Simulation summary

Formula  Space group  System  Functional  Remark  Result
amorphous In-Ga-Zn oxide (In:Ga:Zn = 2:1:1)  -  In atom (bonded to 4 O; to 6 O without the defect; 2.68 Å from the defect) at an O vacancy (charge +2; the missing O was bonded to 2 In and 1 Ga; nearest metals In at 2.2 Å, Ga at 2.7 Å, Zn at 2.7 Å, In at 2.7 Å and Zn at 3.0 Å)  HSE06 on r2SCAN geometries  such values missed their lab check, which had only other elements; a learned potential made the glass  quadrupole coupling C_Q of ¹¹⁵In 281 MHz
ZnEt2 adsorbed on bare TiN(111), ending in Ti  -  not dissociated, surface concentration 0.68E14 cm-2  r2SCAN+rVV10  the slab's magnetism is unchecked; the slab's magnetism is probably much exaggerated; at best metastable, as a reacted form is lower in r2SCAN+rVV10  shortest bond from adsorbate Zn to surface Ti 2.50 Å; shortest bond from adsorbate C to surface Ti 2.41 Å; shortest bond from adsorbate H to surface Ti 1.98 Å; largest change in Zn-C bond length on adsorption 0.280 Å; largest change in C-H bond length on adsorption 0.120 Å
Li2Tl  Cmcm  r²SCAN geometry, a < c < b setting  PBEsol + Boltzmann transport with a constant mean free path  the same calculation in r2SCAN missed its lab check  ordinary weak-field Hall coefficient at 295 K (negative if electron-like) (field along a) 2.59 ×10⁻¹⁰ m³/C; ordinary weak-field Hall coefficient at 295 K (negative if electron-like) (field along b) 1.82 ×10⁻¹⁰ m³/C; ordinary weak-field Hall coefficient at 295 K (negative if electron-like) (field along c) 0.943 ×10⁻¹⁰ m³/C; ordinary weak-field Hall coefficient at 295 K (negative if electron-like) (averaged over directions) 1.78 ×10⁻¹⁰ m³/C
a-In-Ga-O (cation ratio In:Ga = 3:1)  -  In atom (bonded to 6 O; 3.58 Å from the defect) at interstitial H (charge -1; as a hydroxyl; nearest metals In at 2.6 Å, Ga at 2.8 Å, Ga at 2.8 Å, In at 2.9 Å and Ga at 3.0 Å)  r2SCAN  not checked against measurements; a learned potential made the glass; it may ionize in a larger cell; metals trap two of the electrons, and in HSE06 such forms are almost never as stable as charge +1; without the cell's charged background, about 0.2 eV higher per unit of positive charge; with the core hole its sign may differ  initial-state In 1s binding-energy shift (relative to its element's mean in the defect-free film) 0.40 eV; initial-state In 1s binding-energy shift (relative to the same atom without the defect) 0.14 eV
wurtzite GaN alloyed with Gd at 8.33% of the cation sites  -  no applied stress, one SQS realization with cell contents Ga44Gd4N48, uniformly poled (one domain)  r2SCAN  not checked against measurements  elastic constant C11 316 GPa; elastic constant C12 131 GPa; elastic constant C13 105 GPa; elastic constant C33 332 GPa; elastic constant C44 86 GPa
amorphous In-Zn oxide (In:Zn = 1:1)  -  O atom (bonded to 3 In and 1 Zn; 2.93 Å from the defect) at an O vacancy (charge 0; the missing O was bonded to 2 In and 2 Zn; nearest metals Zn at 1.6 Å, In at 2.0 Å, Zn at 2.1 Å, In at 2.3 Å and Zn at 3.4 Å)  HSE06 on r2SCAN geometries  such values missed their lab check; a learned potential made the glass; it may ionize in a larger cell  quadrupole coupling C_Q of ¹⁷O -2.53 MHz
amorphous In-Ga-Zn-O (In:Ga:Zn = 3:1:2)  -  24 Zn atoms, melt-quench model no. 4, without defects  r2SCAN with semicore states  such values missed their lab check; a learned potential made the glass  mean size of the quadrupole coupling C_Q of ⁶⁷Zn (over all) 21.3 MHz; mean size of the quadrupole coupling C_Q of ⁶⁷Zn (over the 18 bonded to 4 O) 21.9 MHz; mean size of the quadrupole coupling C_Q of ⁶⁷Zn (over the 6 bonded to 5 O) 19.6 MHz
ZnF2(110)  -  top Zn atom (originally bonded to 5 F) carrying 2 HCOO (the surface has 2 F fewer), cell area 1.65 nm²  r2SCAN+rVV10  a state may be metastable  Bader charge of the Zn atom 1.50 e; total Bader charge of the ligands -1.36 e; outward displacement of the Zn atom 0.12 Å; length of the Zn atom's shortest bond to the surface 2.02 Å; number of the Zn atom's remaining bonds to the surface 4
third intermediate in the aqueous cleavage of the Si-N bond of Si(NHSiH3)2F-NHSiH3 (a cluster model of silicon nitride) by water (helped by H3PO4)  -  3 further explicit waters, etchant at 1 mol/L, associative path; at this point: adduct  B3LYP-D4/C-PCM  -  Si-N distance (bond to the leaving group) 1.946 Å; Si-O distance (new bond) 1.672 Å; angle between the new bond and the bond to the leaving group 87 degrees
tetragonal PbTiO3  P4mm  interstitial F  DD-RSH-CAM  a lower state may be missing; this method missed its lab check  lowest stable charge -1 e
amorphous In-Zn oxide (In:Zn = 2:1)  -  O atom (neighbours In at 2.09 Å (which has 5 O), In at 2.16 Å (4 O), In at 2.19 Å (5 O), In at 2.24 Å (6 O); 3.03 Å from the defect) at an O vacancy (charge +1; the missing O was bonded to 1 In and 2 Zn; nearest metals Zn at 1.8 Å, In at 2.1 Å, Zn at 2.5 Å, In at 3.5 Å and In at 3.5 Å)  r2SCAN  a learned potential made the glass; this form is never the stable one in HSE06  net s spin on the atom (in its PAW sphere) 0.005 electrons; net p spin on the atom (in its PAW sphere) 0.085 electrons
amorphous In-Ga-Zn-O (In:Ga:Zn = 4:2:3)  -  O atom (bonded to 1 In and 2 Ga; 2.81 Å from the defect) at interstitial H (charge -1; as a hydroxyl; nearest metals In at 2.4 Å, In at 2.5 Å, Ga at 2.9 Å, Ga at 2.9 Å and In at 3.1 Å)  r2SCAN  not checked against measurements; a learned potential made the glass; it may ionize in a larger cell; metals trap two of the electrons, and in HSE06 such forms are almost never as stable as charge +1; includes a lasting rearrangement of the glass; without the cell's charged background, about 0.2 eV higher per unit of positive charge; with the core hole its sign may differ  initial-state O 1s binding-energy shift (relative to its element's mean in the defect-free film) 0.40 eV; initial-state O 1s binding-energy shift (relative to the same atom without the defect) 0.06 eV
Si3N4 with an amorphous structure  -  reaction Si-N + H2S → Si-SH + H-N of one molecule with one Si-N bond, state: product, site: one 1.78 Å bond selected for low TS energy, attacked Si neighbours: 4 N, leaving N neighbours: 3 Si, angles to the bond at N: 116°, 125°  r2SCAN+rVV10  a learned potential made the glass; other bonds change too; the molecule splits at another bond first; the attacked bond doesn't fully break  Bader charge of the attacked Si 2.99 e; Bader charge of the leaving N -1.95 e; Bader charge of the molecule's S -0.74 e; Bader charge of the transferred H 0.41 e
low-density amorphous InGaZnO4 (5.53 g/cm³)  -  In atom (bonded to 5 O; 3.67 Å from the defect) at an O vacancy (charge 0; the missing O was bonded to 2 In and 1 Ga; nearest metals Ga at 1.2 Å, In at 1.8 Å, In at 2.6 Å, Ga at 3.3 Å and Zn at 3.6 Å)  LAK on r2SCAN geometries  such values missed their lab check, which had only other elements; a learned potential made the glass  quadrupole coupling C_Q of ¹¹⁵In -268 MHz
Cl loss from SiCl3N(C(CH3)(NCH3))(CH3)* to give SiCl2N(C(CH3)(NCH3))(CH3)* + Cl* on the Ni/Si-terminated (111) facet of NiSi  -  -  RPBE//rev-vdW-DF2  -  energy of the transition state relative to the gas-phase reactant 1.43 eV
α-quartz silica  P3221  iron interstitial defect, charge +1, spin 3/2, about C2 symmetry, nucleus: Si with 4 O at 1.59 to 1.65 Å, 2.73 Å from the atom with the most spin  HSE06  the isotropic part lacks core polarization  isotropic ²⁹Si hyperfine coupling a 1.68 MHz; axial ²⁹Si hyperfine coupling b (A∥ = a + 2b) -0.73 MHz
polar orthorhombic (Pca21) HfO2 with Nb on 12.5% of the cation sites and N on 6.25% of the anion sites  -  stress-free, one quasi-random Hf28Nb4O60N4 cell, uniform polarization reversal with the polar and spacer layers swapping roles  r2SCAN+rVV10  -  volume per cation site (at the transition state) 34.93 Å³; computed band gap (at the transition state) 3.13 eV
MeOH adsorbed on bare Si(100), with buckled dimers (p(2×2))  -  not dissociated, surface concentration 0.85E14 cm-2  r2SCAN+rVV10  -  shortest bond from adsorbate O to surface Si 1.90 Å; largest change in C-O bond length on adsorption 0.045 Å; largest change in O-H bond length on adsorption 0.011 Å; largest change in C-H bond length on adsorption -0.008 Å
w-aluminum nitride  -  arsenic dopant on an aluminum site, in the q = -2 charge state  r2SCAN  such values missed their lab check  initial-state N 1s binding-energy shift from the perfect crystal (one atom 4.9 Å from the defect's centre) -1.16 eV
perovskite-type BaTiO3  -  (110) film clamped to the lattice of SrRuO3, space group Amm2, pseudocubic axes a ≤ b  PBEsol on r2SCAN+rVV10 geometries  not checked against measurements  mean Born effective charge of O along a -3.01 e; mean Born effective charge of O along b -3.01 e; mean Born effective charge of O along c -3.27 e
isolated neutral As–Hf diatomic system  -  lowest electronic state found, relative to the separated-atom limit  scalar-relativistic ωB97M-V  not checked against measurements; lacks spin-orbit coupling, which matters here  interaction energy (1.6 Å apart) 11.49 eV; interaction energy (1.8 Å apart) 2.357 eV; interaction energy (2 Å apart) -1.596 eV; interaction energy (2.2 Å apart) -2.850 eV
clean RuAl(110) surface after uptake of 4.0 Cl atoms/nm²  -  cell area 1.00 nm²  r2SCAN+rVV10  from a provisional projection; r2SCAN+rVV10's magnetism here may be an artefact  mean ICOHP of the intact back bonds to Al before the modification (surface Ru bonded to 1 Cl of the added atoms) -1.94 eV; mean ICOHP of the intact back bonds to Al after the modification (surface Ru bonded to 1 Cl of the added atoms) -1.83 eV
baddeleyite (zirconia)  -  sulfur dopant on an oxygen site, on O bonded to 3 Zr at 2.09 Å on average, magnetization 1 μB per cell at charge +1 and 0 μB per cell at charge 0  r2SCAN  it has rearranged away from the named sites; one charge is never the lowest (negative U); such energies were too low in their lab check  vertical emission energy if radiative (electron capture at charge +1) 2.03 eV; vertical photoionization energy (electron release from charge 0) 4.07 eV
amorphous In-Ga-Zn-O (In:Ga:Zn = 2:1:2)  -  O atom (bonded to 2 Ga and 1 Zn; 3.65 Å from the defect) at an O vacancy holding one H (charge +1; as H on metal; the missing O was bonded to 1 In, 1 Ga and 1 Zn; nearest metals Ga at 1.8 Å, Zn at 1.9 Å, In at 2.2 Å, In at 3.5 Å and Ga at 3.5 Å)  r2SCAN  not checked against measurements; a learned potential made the glass; without the cell's charged background, about 0.2 eV higher per unit of positive charge; with the core hole its sign may differ  initial-state O 1s binding-energy shift (relative to its element's mean in the defect-free film) 0.20 eV; initial-state O 1s binding-energy shift (relative to the same atom without the defect) 0.03 eV